First-principles data

Within HSEsol, Zr3MoPd2Si3 in #38 is found to have a V/N of 16.1 Å3/atom.
Within r²SCAN+rVV10, SrAg2GeSi in #42 is found to have a V/N of 20.5 Å3/atom.
Within GGA-PBEsol, CuPt-ordered InGaP2 in #160 is found to have a V/N of 22.7 Å3/atom.
Within HSE06 hybrid DFT, BGe2P in I-42d is found to have a V/N of 16.7 Å3/atom.
Ti4WRu3 in #123 was studied in vdW-DF3-opt2, where its V/N equals 14.7 Å3/atom.
Within GGA-PBEsol, Zr4CuPdAs6 in I-42m is found to have a V/N of 18.1 Å3/atom.
Within PET-OMAD-S (machine-learned potential), Sc2In2AlN5 in R3m (at 4 GPa) is found to have a V/N of 10.9 Å3/atom.
Within HSE06 hybrid DFT, Y4Ga3Si in #8 is found to have a V/N of 23.4 Å3/atom.
Within r2SCAN meta-GGA, HfAl2Si in I-4m2 is found to have a V/N of 16.0 Å3/atom.
CrIr3 in #221 was studied in AM05, where its V/N equals 13.4 Å3/atom.
Within HSE06 hybrid DFT, rock-salt chromium monocarbide (under biaxial strain of +1.6% in the (110) plane) is found to have a V/N of 8.9 Å3/atom.
Within vdW-DF-C09, Sn5Ge4Si in #44 (P = 6 GPa) is found to have a V/N of 26.4 Å3/atom.
Within GGA-PBEsol, Cs2HgGeSe4 in #121 is found to have a V/N of 31.6 Å3/atom.
NbV2Si6 in C222 was studied in GGA-PBEsol, where its V/N equals 13.2 Å3/atom.
Within MS-PBEl, Nb6RhAu in #200 is found to have a V/N of 17.2 Å3/atom.
Within r2SCAN meta-GGA, Zn2GaAl3O8 in R-3m (+1.2% biaxial strain in the (0001) plane) is found to have a V/N of 9.8 Å3/atom.
Within r²SCAN+SOC, BaSrAg2Zn2 in #164 is found to have a V/N of 27.4 Å3/atom.
Mo2GaC in #160 was studied in SCAN+rVV10, where its V/N equals 13.0 Å3/atom.
Within PET-OMat-S (machine-learned potential), SnGeTe4 in #112 is found to have a V/N of 37.5 Å3/atom.
BaSr2MgO in #123 was studied in HSE06 hybrid DFT, where its V/N equals 31.7 Å3/atom.
Sc2InAlN4 in #12 (uniaxial [100] strain of -1.6%) was studied in BEEF-vdW, where its V/N equals 11.1 Å3/atom.
Mg2PtZn3 in #166 was studied in r²SCAN+SOC, where its V/N equals 15.9 Å3/atom.
Within HSE06+D3, Bi2S2Se in #166 is found to have a V/N of 27.4 Å3/atom.
Within r2SCAN meta-GGA, SrLu2S4 in #227 is found to have a V/N of 27.2 Å3/atom.
Within AM05, LiSrP in #187 (under biaxial strain of -1.2% in the (11-20) plane) is found to have a V/N of 21.8 Å3/atom.
In2Al2N3As in #8 was studied in PET-MAD-S 1.6 (machine-learned potential), where its V/N equals 15.5 Å3/atom.
YAgSSe in #35 (uniaxial [010] strain of +0.75%) was studied in PET-OMat-S (machine-learned potential), where its V/N equals 23.4 Å3/atom.
discandium carbide (Sc2C) in #164 (under biaxial strain of +0.5% in the (0001) plane) was studied in WC, where its V/N equals 17.7 Å3/atom.
Within GGA-PBEsol, RbKAu2SeS in #38 (under biaxial strain of -1% in the (001) plane) is found to have a V/N of 29.1 Å3/atom.
Ag2CdGeS2Te2 in #42 was studied in SCAN+rVV10, where its V/N equals 26.7 Å3/atom.
Ti4N3 in #166 was studied in HSE06 hybrid DFT, where its V/N equals 10.5 Å3/atom.
CdHg2In3Sb3Te3 in Cm was studied in HSE06 hybrid DFT, where its V/N equals 35.2 Å3/atom.